Calculated properties

crystal	space group	case	theory	remark	result	measured
BiFeO3	R3c, No. 161	-	PBEsol	not the ground state	near-Fermi-level density of states (DOS, window half-width ≈ 0.2 eV) 0.604 states/eV per atom; largest atomic spin magnetic moment 2.795 μB	ordered moment = 3.8 μB (for Fe, approximate)
YPbPO	P4/mmm, No. 123	-	PBE	-	near-Fermi-level density of states (DOS, window half-width ≈ 0.2 eV) 0.198 states/eV per atom; mean magnitude of the group velocity on the Fermi surface 5.432 10⁵ m/s; shear modulus (VRH average) 41.26 GPa; VRH Young's modulus 104.6 GPa; elastic stiffness constant C11 146.8 GPa; elastic stiffness constant C12 68.84 GPa	-
ReSSe	P-6m2, No. 187	-	r2SCAN	-	near-Fermi-level density of states (DOS, window half-width ≈ 0.2 eV) 0.823 states/eV per atom	-
GaAlNSb	R3m, No. 160	-	PBEsol	-	near-Fermi-level density of states (DOS, window half-width ≈ 0.2 eV) 0.418 states/eV per atom; mean magnitude of the group velocity on the Fermi surface 5.515 10⁵ m/s	-
Cd2Bi2Te5	P-3m1, No. 164	+1.5% uniaxial deformation along [1-100], cell otherwise fixed	LDA	doubtful	near-Fermi-level density of states (DOS, window half-width ≈ 0.2 eV) 0.070 states/eV per atom	-
VPtSSe3	P3m1, No. 156	-	PBEsol+D3(BJ)-ATM	-	near-Fermi-level density of states (DOS, window half-width ≈ 0.2 eV) 0.429 states/eV per atom; spin polarisation near the Fermi level 76.28 %; largest atomic spin magnetic moment 1.199 μB	-
ordered GaP0.5Sb0.5	R3m, No. 160	at the lattice parameters of In2PSb	LDA	-	near-Fermi-level density of states (DOS, window half-width ≈ 0.2 eV) 0.087 states/eV per atom	-
CuZnSe2	R3m, No. 160	(0001) in-plane biaxial strain of +2%, no out-of-plane cell relaxation	PBE	-	near-Fermi-level density of states (DOS, window half-width ≈ 0.2 eV) 0.566 states/eV per atom; mean magnitude of the group velocity on the Fermi surface 3.989 10⁵ m/s; strain energy 7.432 meV atom⁻¹; mean in-plane stress (negative in compression) 2.607 GPa	-